Within r2SCAN+rVV10, Ba8AsN2 [C2/m] is found to have an electrons per atom (filled shells, N 2p) of 4.7 and a band centre from the Fermi level (filled shells, N 2p) of -2.07 eV. Within DFT-r2SCAN, RbLiCrO4 [P63] is found to have an electrons per atom (filled shells, Rb 4p) of 6.0, a band centre from the valence band top (filled shells, Rb 4p) of -8.23 eV, an electrons per atom (filled shells, Cr 3d) of 3.9, a band centre from the valence band top (filled shells, Cr 3d) of -3.39 eV, an electrons per atom (filled shells, O 2p) of 4.8 and a band centre from the valence band top (filled shells, O 2p) of -1.77 eV. Within DFT-r2SCAN, LaSc2Zn [P4/mmm] is found to have an electrons per atom (filled shells, La 5d) of 2.8, a band centre from the Fermi level (filled shells, La 5d) of -1.04 eV, an electrons per atom (filled shells, La 4f) of 0.1, a band centre from the Fermi level (filled shells, La 4f) of -0.57 eV, an electrons per atom (filled shells, Sc 3d) of 1.9 and a band centre from the Fermi level (filled shells, Sc 3d) of -1.09 eV. (C6H8N4)I2 [C2/m] was studied in r2SCAN+rVV10, where its electrons per atom (filled shells, C 2p) equals 2.7, its band centre from the valence band top (filled shells, C 2p) equals -5.83 eV, its electrons per atom (filled shells, H 1s) equals 0.6, its band centre from the valence band top (filled shells, H 1s) equals -8.37 eV, its electrons per atom (filled shells, N 2p) equals 3.2 and its band centre from the valence band top (filled shells, N 2p) equals -7.30 eV. Within r2SCAN+rVV10, C6H20CuN4O6 [P-1] is found to have an electrons per atom (filled shells, N 2p) of 4.1, a band centre from the valence band top (filled shells, N 2p) of -6.11 eV, an electrons per atom (filled shells, H 1s) of 0.5, a band centre from the valence band top (filled shells, H 1s) of -6.83 eV, an electrons per atom (filled shells, Cu 3d) of 9.3 and a band centre from the valence band top (filled shells, Cu 3d) of -2.19 eV. HfPt5Au2 [I4/mmm] was studied in DFT-r2SCAN, where its electrons per atom (filled shells, Hf 5d) equals 2.8, its band centre from the Fermi level (filled shells, Hf 5d) equals -3.90 eV, its electrons per atom (filled shells, Pt 5d) equals 9.0, its band centre from the Fermi level (filled shells, Pt 5d) equals -3.31 eV, its electrons per atom (filled shells, Au 5d) equals 9.7 and its band centre from the Fermi level (filled shells, Au 5d) equals -4.31 eV. Within DFT-r2SCAN, Pa2OsSi2 [Immm] is found to have an electrons per atom (filled shells, Si 3p) of 2.5 and a band centre from the Fermi level (filled shells, Si 3p) of -3.56 eV. Within DFT-r2SCAN, ZrTiCuAu [P4mm] is found to have an electrons per atom (filled shells, Zr 4d) of 3.2, a band centre from the Fermi level (filled shells, Zr 4d) of -1.71 eV, an electrons per atom (filled shells, Ti 3d) of 2.9, a band centre from the Fermi level (filled shells, Ti 3d) of -1.47 eV, an electrons per atom (filled shells, Cu 3d) of 9.7 and a band centre from the Fermi level (filled shells, Cu 3d) of -3.21 eV. Sr3La2CoFe4O15 [R-3m] was studied in r2SCAN+U, where its electrons per atom (filled shells, Fe 3d) equals 5.6, its band centre from the Fermi level (filled shells, Fe 3d) equals -6.38 eV, its electrons per atom (filled shells, O 2p) equals 5.1 and its band centre from the Fermi level (filled shells, O 2p) equals -3.09 eV. Within DFT-r2SCAN, MgInCrS4 [Imma] is found to have an electrons per atom (filled shells, In 5s) of 0.9, a band centre from the valence band top (filled shells, In 5s) of -6.13 eV, an electrons per atom (filled shells, In 5p) of 1.6, an electrons per atom (filled shells, Cr 3d) of 4.6, a band centre from the valence band top (filled shells, Cr 3d) of -1.87 eV and an electrons per atom (filled shells, S 3p) of 4.9. Within r2SCAN+rVV10, AgBi4S7 [Cm] is found to have an electrons per atom (filled shells, Ag 4d) of 9.6, a band centre from the Fermi level (filled shells, Ag 4d) of -3.83 eV, an electrons per atom (filled shells, Bi 6s) of 1.9, a band centre from the Fermi level (filled shells, Bi 6s) of -10.23 eV, an electrons per atom (filled shells, Bi 6p) of 2.2 and an electrons per atom (filled shells, S 3p) of 4.7. Sr4Zr3O10 [Pbca] was studied in DFT-r2SCAN, where its electrons per atom (filled shells, Zr 4d) equals 1.8, its band centre from the valence band top (filled shells, Zr 4d) equals -2.55 eV, its electrons per atom (filled shells, O 2p) equals 5.1 and its band centre from the valence band top (filled shells, O 2p) equals -1.43 eV. Within DFT-r2SCAN, La6Co3Cu [P21/m] is found to have an electrons per atom (filled shells, Cu 3d) of 9.7 and a band centre from the Fermi level (filled shells, Cu 3d) of -3.11 eV. Ti3MnGa2C2 [P3m1] was studied in DFT-r2SCAN, where its electrons per atom (filled shells, Ga 4p) equals 2.3, its band centre from the Fermi level (filled shells, Ga 4p) equals -2.81 eV, its electrons per atom (filled shells, C 2p) equals 3.4 and its band centre from the Fermi level (filled shells, C 2p) equals -3.94 eV. GdAl3 [R-3m] was studied in DFT-r2SCAN, where its electrons per atom (filled shells, Gd 5d) equals 2.7, its band centre from the Fermi level (filled shells, Gd 5d) equals -2.26 eV, its electrons per atom (filled shells, Gd 4f) equals 7.0, its band centre from the Fermi level (filled shells, Gd 4f) equals -4.94 eV, its electrons per atom (filled shells, Al 3p) equals 2.0 and its band centre from the Fermi level (filled shells, Al 3p) equals -3.10 eV. CrFe2AlB4 [Pmmm] was studied in DFT-r2SCAN, where its electrons per atom (filled shells, Cr 3d) equals 5.1, its band centre from the Fermi level (filled shells, Cr 3d) equals -3.04 eV, its electrons per atom (filled shells, Fe 3d) equals 6.9, its band centre from the Fermi level (filled shells, Fe 3d) equals -2.70 eV, its electrons per atom (filled shells, Al 3p) equals 2.2 and its band centre from the Fermi level (filled shells, Al 3p) equals -4.84 eV. Within r2SCAN+rVV10, β-digallium tetrabromide is found to have an electrons per atom (filled shells, Ga 4s) of 1.5, a band centre from the valence band top (filled shells, Ga 4s) of -3.88 eV, an electrons per atom (filled shells, Ga 4p) of 1.2, an electrons per atom (filled shells, Br 4p) of 5.3 and a band centre from the valence band top (filled shells, Br 4p) of -1.95 eV. Within r2SCAN+rVV10, Sc4BiSbTe2 [P2/m] is found to have an electrons per atom (filled shells, Te 5p) of 4.7 and a band centre from the Fermi level (filled shells, Te 5p) of -4.43 eV. Within DFT-r2SCAN, LaZrAu2Ga2 [P-6m2] is found to have an electrons per atom (filled shells, La 5d) of 2.1, a band centre from the Fermi level (filled shells, La 5d) of -2.28 eV, an electrons per atom (filled shells, La 4f) of 0.2, a band centre from the Fermi level (filled shells, La 4f) of -1.93 eV, an electrons per atom (filled shells, Zr 4d) of 3.1 and a band centre from the Fermi level (filled shells, Zr 4d) of -2.48 eV. Within DFT-r2SCAN, V5Cr4Zn [P4/mmm] is found to have an electrons per atom (filled shells, V 3d) of 3.9, a band centre from the Fermi level (filled shells, V 3d) of -1.60 eV, an electrons per atom (filled shells, Cr 3d) of 5.2, a band centre from the Fermi level (filled shells, Cr 3d) of -1.66 eV, an electrons per atom (filled shells, Zn 3d) of 9.9 and a band centre from the Fermi level (filled shells, Zn 3d) of -7.23 eV. Within r2SCAN+rVV10, Cs2AgCrS4 [Fddd] is found to have an electrons per atom (filled shells, S 3p) of 4.7 and a band centre from the Fermi level (filled shells, S 3p) of -2.74 eV. Ba3Zn2Sn3 [Cmcm] was studied in DFT-r2SCAN, where its electrons per atom (filled shells, Ba 5p) equals 6.0, its band centre from the Fermi level (filled shells, Ba 5p) equals -14.20 eV, its electrons per atom (filled shells, Zn 3d) equals 10, its band centre from the Fermi level (filled shells, Zn 3d) equals -7.73 eV, its electrons per atom (filled shells, Sn 5s) equals 1.7 and its band centre from the Fermi level (filled shells, Sn 5s) equals -7.34 eV. TiFePt6 [P4/mmm] was studied in DFT-r2SCAN, where its electrons per atom (filled shells, Ti 3d) equals 2.8, its band centre from the Fermi level (filled shells, Ti 3d) equals -3.16 eV, its electrons per atom (filled shells, Fe 3d) equals 6.3, its band centre from the Fermi level (filled shells, Fe 3d) equals -4.37 eV, its electrons per atom (filled shells, Pt 5d) equals 9.0 and its band centre from the Fermi level (filled shells, Pt 5d) equals -3.80 eV. silver metaniobate (AgNbO3) [R3c] was studied in DFT-r2SCAN, where its electrons per atom (filled shells, Ag 4d) equals 9.9, its band centre from the valence band top (filled shells, Ag 4d) equals -1.25 eV, its electrons per atom (filled shells, Nb 4d) equals 2.6, its band centre from the valence band top (filled shells, Nb 4d) equals -4.42 eV, its electrons per atom (filled shells, O 2p) equals 4.9 and its band centre from the valence band top (filled shells, O 2p) equals -3.08 eV. Within DFT-r2SCAN, rhombohedral C3S [R3m] is found to have an electrons per atom (filled shells, Si 3p) of 0.9, a band centre from the valence band top (filled shells, Si 3p) of -3.86 eV, an electrons per atom (filled shells, O 2p) of 5.3 and a band centre from the valence band top (filled shells, O 2p) of -1.98 eV. Y6As2P3S [C2/m] was studied in DFT-r2SCAN, where its electrons per atom (filled shells, Y 4d) equals 2.0, its electrons per atom (filled shells, As 4s) equals 1.5, its band centre from the Fermi level (filled shells, As 4s) equals -10.90 eV, its electrons per atom (filled shells, As 4p) equals 4.0, its band centre from the Fermi level (filled shells, As 4p) equals -2.76 eV and its electrons per atom (filled shells, P 3p) equals 4.0. Within DFT-r2SCAN, K2SrCaF6 [P21/c] is found to have an electrons per atom (filled shells, K 3p) of 6.0, a band centre from the valence band top (filled shells, K 3p) of -9.41 eV, an electrons per atom (filled shells, F 2p) of 5.8 and a band centre from the valence band top (filled shells, F 2p) of -0.50 eV. Within DFT-r2SCAN, K2S2O8 [P-1] is found to have an electrons per atom (filled shells, K 3p) of 6.0, a band centre from the valence band top (filled shells, K 3p) of -10.69 eV, an electrons per atom (filled shells, S 3p) of 1.3, a band centre from the valence band top (filled shells, S 3p) of -5.81 eV, an electrons per atom (filled shells, O 2p) of 4.7 and a band centre from the valence band top (filled shells, O 2p) of -2.83 eV. Gd2AgHg [Fm-3m] was studied in DFT-r2SCAN, where its electrons per atom (filled shells, Gd 5d) equals 2.3, its band centre from the Fermi level (filled shells, Gd 5d) equals -2.02 eV, its electrons per atom (filled shells, Gd 4f) equals 7.0, its band centre from the Fermi level (filled shells, Gd 4f) equals -6.02 eV, its electrons per atom (filled shells, Ag 4d) equals 9.7 and its band centre from the Fermi level (filled shells, Ag 4d) equals -5.13 eV. Within r2SCAN+rVV10, GaHfCl5 [C2/c] is found to have an electrons per atom (filled shells, Ga 4s) of 2.0, a band centre from the valence band top (filled shells, Ga 4s) of -2.33 eV, an electrons per atom (filled shells, Ga 4p) of 0.8, an electrons per atom (filled shells, Hf 5d) of 2.4, an electrons per atom (filled shells, Cl 3p) of 5.4 and a band centre from the valence band top (filled shells, Cl 3p) of -2.44 eV. Within r2SCAN+rVV10, Ba2PdPaS5 [Cmc21] is found to have an electrons per atom (filled shells, Ba 5p) of 6.0, a band centre from the Fermi level (filled shells, Ba 5p) of -12.72 eV, an electrons per atom (filled shells, Pd 4d) of 9.0, a band centre from the Fermi level (filled shells, Pd 4d) of -2.65 eV, an electrons per atom (filled shells, Pa 6d) of 2.8 and an electrons per atom (filled shells, Pa 5f) of 1.7. Within DFT-r2SCAN, MgZn2O3 [Imm2] is found to have an electrons per atom (filled shells, Zn 3d) of 9.9, a band centre from the valence band top (filled shells, Zn 3d) of -4.37 eV, an electrons per atom (filled shells, O 2p) of 5.4 and a band centre from the valence band top (filled shells, O 2p) of -2.56 eV.